Computed values

amorphous GaZnO_x (Ga/Zn = 1/5), Zn atom (bonded to 5 O; 3.53 Å from the defect) at an O vacancy (charge 0; the missing O was bonded to 4 Zn; nearest metals Zn at 1.5 Å, Zn at 1.8 Å, Zn at 1.9 Å, Zn at 2.5 Å and Zn at 3.3 Å) / r²SCAN (remark: not checked against measurements; a learned potential made the glass; with the core hole its sign may differ) / Zn 1s BE shift (initial state only) vs. mean Zn BE of the defect-free film 0.12 eV / change in the atom's initial-state Zn 1s binding energy on introducing the defect 0.02 eV
amorphous In-Ga-Zn oxide (In:Ga:Zn = 1:3:2), Zn atom (bonded to 5 O; to 4 O without the defect; 3.65 Å from the defect) at interstitial H (charge -1; as a hydroxyl; nearest metals Ga at 2.3 Å, Zn at 2.4 Å, Zn at 2.7 Å, In at 2.8 Å and Ga at 2.8 Å) / r²SCAN (remark: not checked against measurements; a learned potential made the glass; metals trap two of the electrons, and in HSE06 such forms are almost never as stable as charge +1; includes a lasting rearrangement of the glass; without the cell's charged background, about 0.2 eV higher per unit of positive charge; with the core hole its sign may differ) / Zn 1s BE shift (initial state only) vs. mean Zn BE of the defect-free film -0.09 eV / change in the atom's initial-state Zn 1s binding energy on introducing the defect 0.29 eV
amorphous Ga-Zn oxide (Ga:Zn = 1:1), Zn atom (neighbours O at 1.93, 1.95 and 2.06 Å; H at 1.61 Å; nearest metal Zn at 2.58 Å; 1.61 Å from the defect) at an O vacancy holding two H (charge 0; as two H on metals; the missing O was bonded to 2 Ga and 1 Zn; nearest metals Ga at 1.7 Å, Ga at 2.9 Å, Ga at 3.1 Å, Zn at 3.6 Å and Ga at 3.7 Å) / r²SCAN (remark: not checked against measurements; a learned potential made the glass; includes a lasting rearrangement of the glass; with the core hole its sign may differ) / Zn 1s BE shift (initial state only) vs. mean Zn BE of the defect-free film 0.30 eV / change in the atom's initial-state Zn 1s binding energy on introducing the defect -0.46 eV
amorphous Ga-Zn oxide (Ga:Zn = 2:1), Zn atom (bonded to 5 O; to 6 O without the defect; 3.51 Å from the defect) at an O vacancy holding one H (charge -1; as H on metal; the missing O was bonded to 3 Ga; nearest metals Ga at 1.7 Å, Ga at 1.8 Å, Ga at 2.2 Å, Zn at 2.9 Å and Ga at 3.1 Å) / r²SCAN (remark: not checked against measurements; a learned potential made the glass; metals trap two of the electrons; without the cell's charged background, about 0.2 eV higher per unit of positive charge; with the core hole its sign may differ) / Zn 1s BE shift (initial state only) vs. mean Zn BE of the defect-free film -0.06 eV / change in the atom's initial-state Zn 1s binding energy on introducing the defect -0.08 eV
amorphous In-Zn oxide (In:Zn = 1:5), Zn atom (bonded to 4 O; 3.84 Å from the defect) (the lower in shift of 2 such) at interstitial H (charge -1; as a hydroxyl; nearest metals Zn at 2.0 Å, Zn at 2.3 Å, Zn at 2.5 Å, Zn at 2.5 Å and Zn at 2.8 Å) / r²SCAN (remark: not checked against measurements; a learned potential made the glass; it may ionize in a larger cell; metals trap two of the electrons, and in HSE06 such forms are almost never as stable as charge +1; without the cell's charged background, about 0.2 eV higher per unit of positive charge; with the core hole its sign may differ) / Zn 1s BE shift (initial state only) vs. mean Zn BE of the defect-free film 0.09 eV / change in the atom's initial-state Zn 1s binding energy on introducing the defect 0.28 eV
amorphous GaZnO_x (Ga/Zn = 1/2), Zn atom (bonded to 4 O; 3.82 Å from the defect) at an O vacancy holding two H (charge +2; as one H on metal and a hydroxyl; the missing O was bonded to 1 Ga and 3 Zn; nearest metals Zn at 1.7 Å, Zn at 2.0 Å, Zn at 2.9 Å, Ga at 3.0 Å and Zn at 3.1 Å) / r²SCAN (remark: not checked against measurements; a learned potential made the glass; includes a lasting rearrangement of the glass; without the cell's charged background, about 0.2 eV higher per unit of positive charge; with the core hole its sign may differ) / Zn 1s BE shift (initial state only) vs. mean Zn BE of the defect-free film -0.32 eV / change in the atom's initial-state Zn 1s binding energy on introducing the defect 0.11 eV
amorphous indium gallium zinc oxide with an atomic ratio of In:Ga:Zn = 5:1:3, Zn atom (bonded to 5 O; 3.98 Å from the defect) at an O vacancy (charge 0; the missing O was bonded to 2 In and 2 Zn; nearest metals Zn at 1.6 Å, Zn at 1.7 Å, In at 2.0 Å, In at 2.3 Å and Ga at 3.3 Å) / r²SCAN (remark: not checked against measurements; a learned potential made the glass; the structure isn't a minimum in HSE06; with the core hole its sign may differ) / Zn 1s BE shift (initial state only) vs. mean Zn BE of the defect-free film -0.12 eV / change in the atom's initial-state Zn 1s binding energy on introducing the defect -0.05 eV
amorphous indium gallium zinc oxide with an atomic ratio of In:Ga:Zn = 3:2:1, Zn atom (bonded to 5 O; 2.46 Å from the defect) at interstitial H (charge +1; as a hydroxyl; nearest metals Ga at 2.2 Å, Ga at 2.4 Å, Zn at 2.5 Å, In at 3.0 Å and In at 3.0 Å) / r²SCAN (remark: not checked against measurements; a learned potential made the glass; without the cell's charged background, about 0.2 eV higher per unit of positive charge; with the core hole its sign may differ) / Zn 1s BE shift (initial state only) vs. mean Zn BE of the defect-free film -0.04 eV / change in the atom's initial-state Zn 1s binding energy on introducing the defect 0.12 eV
low-density amorphous InGaZnO₄ (4.75 g/cm³), Zn atom (bonded to 4 O; 3.49 Å from the defect) at an O vacancy holding one H (charge -1; as H on metal; the missing O was bonded to 3 In; nearest metals In at 1.7 Å, In at 1.7 Å, In at 2.2 Å, Zn at 3.1 Å and Zn at 3.3 Å) / r²SCAN (remark: not checked against measurements; a learned potential made the glass; it may ionize in a larger cell; metals trap two of the electrons, and in HSE06 such forms are almost never as stable as charge +1; without the cell's charged background, about 0.2 eV higher per unit of positive charge; with the core hole its sign may differ) / Zn 1s BE shift (initial state only) vs. mean Zn BE of the defect-free film 0.15 eV / change in the atom's initial-state Zn 1s binding energy on introducing the defect -0.23 eV
amorphous indium gallium zinc oxide with an atomic ratio of In:Ga:Zn = 1:1:4, Zn atom (bonded to 4 O; 3.42 Å from the defect) at an O vacancy holding one H (charge +1; as H on metal; the missing O was bonded to 1 In and 2 Zn; nearest metals Zn at 1.7 Å, Zn at 1.7 Å, Zn at 2.8 Å, In at 3.0 Å and In at 3.3 Å) / r²SCAN (remark: not checked against measurements; a learned potential made the glass; includes a lasting rearrangement of the glass; without the cell's charged background, about 0.2 eV higher per unit of positive charge; with the core hole its sign may differ) / Zn 1s BE shift (initial state only) vs. mean Zn BE of the defect-free film -0.12 eV / change in the atom's initial-state Zn 1s binding energy on introducing the defect -0.40 eV
amorphous indium gallium zinc oxide with an atomic ratio of In:Ga:Zn = 2:1:1, Zn atom (bonded to 4 O; 3.10 Å from the defect) at an O vacancy with one H 2.2 Å away (charge -1; as H on metal; the missing O was bonded to 1 In and 2 Ga; the metals nearest to the vacant site are Ga at 1.0 Å, Ga at 1.8 Å, In at 2.7 Å, In at 3.0 Å and Zn at 3.4 Å) / r²SCAN (remark: not checked against measurements; a learned potential made the glass; metals trap two of the electrons, and in HSE06 such forms are almost never as stable as charge +1; without the cell's charged background, about 0.2 eV higher per unit of positive charge; with the core hole its sign may differ) / Zn 1s BE shift (initial state only) vs. mean Zn BE of the defect-free film 0.04 eV / change in the atom's initial-state Zn 1s binding energy on introducing the defect -0.28 eV
amorphous InZnO_x (In/Zn = 1/3), Zn atom (bonded to 4 O; 3.17 Å from the defect) at interstitial H (charge -1; as a hydroxyl; nearest metals Zn at 2.5 Å, Zn at 2.6 Å, Zn at 2.7 Å, Zn at 2.7 Å and In at 2.9 Å) / r²SCAN (remark: not checked against measurements; a learned potential made the glass; it may ionize in a larger cell; metals trap two of the electrons, and in HSE06 such forms are almost never as stable as charge +1; includes a lasting rearrangement of the glass; without the cell's charged background, about 0.2 eV higher per unit of positive charge; with the core hole its sign may differ) / Zn 1s BE shift (initial state only) vs. mean Zn BE of the defect-free film -0.10 eV / change in the atom's initial-state Zn 1s binding energy on introducing the defect 0.01 eV
amorphous In-Ga-Zn oxide (In:Ga:Zn = 2:1:3), Zn atom (bonded to 4 O and 1 H; to 4 O without the defect; 1.81 Å from the defect) at two interstitial H from a split H2 (charge 0; as one H on metal and a hydroxyl; the metals nearest to either H are Zn at 1.7 Å, Zn at 1.8 Å, Zn at 2.2 Å, In at 2.6 Å and In at 2.8 Å) / r²SCAN (remark: not checked against measurements; a learned potential made the glass; with the core hole its sign may differ) / Zn 1s BE shift (initial state only) vs. mean Zn BE of the defect-free film -0.22 eV / change in the atom's initial-state Zn 1s binding energy on introducing the defect -0.06 eV
amorphous indium gallium zinc oxide with an atomic ratio of In:Ga:Zn = 5:1:6, Zn atom (bonded to 5 O; 3.81 Å from the defect) at an O vacancy holding one H (charge +1; as H on metal; the missing O was bonded to 3 In; nearest metals In at 2.1 Å, In at 2.3 Å, In at 2.5 Å, Zn at 3.4 Å and In at 3.5 Å) / r²SCAN (remark: not checked against measurements; a learned potential made the glass; without the cell's charged background, about 0.2 eV higher per unit of positive charge; with the core hole its sign may differ) / Zn 1s BE shift (initial state only) vs. mean Zn BE of the defect-free film 0.12 eV / change in the atom's initial-state Zn 1s binding energy on introducing the defect 0.03 eV
amorphous indium gallium zinc oxide with an atomic ratio of In:Ga:Zn = 1:4:1, Zn atom (bonded to 4 O; 2.86 Å from the defect) at an O vacancy holding two H (charge +2; as one H on metal and a hydroxyl; the missing O was bonded to 3 Ga; nearest metals Ga at 1.5 Å, Zn at 2.9 Å, Ga at 3.0 Å, Ga at 3.0 Å and Ga at 3.0 Å) / r²SCAN (remark: not checked against measurements; a learned potential made the glass; includes a lasting rearrangement of the glass; without the cell's charged background, about 0.2 eV higher per unit of positive charge; with the core hole its sign may differ) / Zn 1s BE shift (initial state only) vs. mean Zn BE of the defect-free film 0.01 eV / change in the atom's initial-state Zn 1s binding energy on introducing the defect 0.06 eV
amorphous indium gallium zinc oxide with an atomic ratio of In:Ga:Zn = 1:3:6, Zn atom (neighbours O at 1.93, 2.11, 2.14 and 2.48 Å; H at 1.64 Å; nearest metal Ga at 2.82 Å; 1.64 Å from the defect) at an O vacancy holding two H (charge 0; as two H on metals; the missing O was bonded to 3 In and 1 Zn; nearest metals Zn at 2.3 Å, In at 2.3 Å, In at 2.4 Å, In at 2.5 Å and In at 3.0 Å) / r²SCAN (remark: not checked against measurements; a learned potential made the glass; with the core hole its sign may differ) / Zn 1s BE shift (initial state only) vs. mean Zn BE of the defect-free film 0.63 eV / change in the atom's initial-state Zn 1s binding energy on introducing the defect 0.42 eV
amorphous InZnO_x (In/Zn = 1/2), Zn atom (bonded to 4 O; 2.87 Å from the defect) at an O vacancy (charge +2; the missing O was bonded to 1 In and 3 Zn; nearest metals Zn at 2.5 Å, In at 2.8 Å, Zn at 2.9 Å, Zn at 3.0 Å and Zn at 3.1 Å) / r²SCAN (remark: not checked against measurements; a learned potential made the glass; without the cell's charged background, about 0.2 eV higher per unit of positive charge; with the core hole its sign may differ) / Zn 1s BE shift (initial state only) vs. mean Zn BE of the defect-free film 0.33 eV / change in the atom's initial-state Zn 1s binding energy on introducing the defect 0.30 eV